Calculated properties

At the PBEsol on r²SCAN+rVV10 geometries level, a free-standing (101) film of 8 cation layers cut from polar orthorhombic (Pca21) Hf0.5Zr0.5O2 (polar axis c, Hf and Zr in alternate planes, with 3 HCl taken up on each face per 37 Å² cell) (remark: not checked against measurements; includes the effect of the field from its faces' net charge; the bare film is only metastable; it may have no barrier to the lower form; only metastable) shows an adsorption energy per HCl relative to the bare film (negative if favorable) of -1.389 eV.
At the r²SCAN on r²SCAN+rVV10 geometries level, a polar o-phase (Pca21) ZrO2 (001) film with 6 layers of metal ions and vacuum on both sides (1×2 slab, polar c axis, 3 added F⁻ at the positive face and as many F on O sites at the negative face per 53 Å² cell) (remark: not checked against measurements; includes the effect of the field from its faces' net charge; it may have no barrier to the lower form; rough, as the bare film leaves this phase; only metastable) shows an energy of reaction of HF with the clean slab to give surface charges and H2O, per charge pair (negative if downhill) of -2.275 eV.
At the r²SCAN+rVV10 level, a polar o-phase (Pca21) HfO2 (100) film with 6 layers of metal ions and vacuum on both sides (polar axis along c, 2 O per surface replaced by 2 F each, per 25 Å² cell) (remark: not checked against measurements; the bare film is only metastable) shows a reaction energy relative to the bare film per O replaced by 2 F, consuming HF and releasing H2O (negative if favorable) of -2.417 eV and an ionisation energy minus that of the adsorbate-free film (taken from the bulk valence band edge, mean of both sides) of 1.42 eV.
At the PBEsol on r²SCAN+rVV10 geometries level, free-standing Al2O3(001) (θ parent phase, C2/m, thickness of 6 cation layers) (1 × (O → 2 F) on every face per 34 Å² cell, 2×1 surface cell, indices w.r.t. the 11.8 × 2.9 × 5.6 Å cell) (remark: not checked against measurements) shows a reaction energy relative to the bare film per O replaced by 2 F, consuming HF and releasing H2O (negative if favorable) of -2.384 eV.
At the PBEsol on r²SCAN+rVV10 geometries level, a substrate-free (10-10) slab of 4 cation planes cut from hexagonal La2O3 (space group P-3m1) (orientation referred to a 3.9 Å × 3.9 Å × 6.1 Å cell, 2×1 periodic cell, after adsorption of 5 H2O per 48 Å² on each face) (remark: the same calculation in r2SCAN+rVV10 missed its lab check; the bare film is only metastable) shows an adsorption energy per H2O relative to the bare film (negative if favorable) of -1.402 eV.